{"compound": "O interstitial near the m-HfO₂(001)/a-SiO₂ interface", "system": "2.1 Å into the monoclinic HfO2 from interface 1, bonded to 1 O at charge +2, bonded to 1 Hf + 2 Si at charge -2", "method": "HSE06", "remark": "one site in one model; a metastable level; includes a wider rearrangement of the stack; the defect moves or rebonds away from this site; not converged with the cell's size; its depth differs with its charge; this method missed its lab check; includes rebonding", "E_opt(+1→0) above the valence-band top of monoclinic HfO₂ [eV]": 4.23, "structural relaxation energy after vertical charging, q = +1 to q = 0 [eV]": 3.05, "total mass-weighted displacement, +1/0 [amu^½ Å]": 25.6}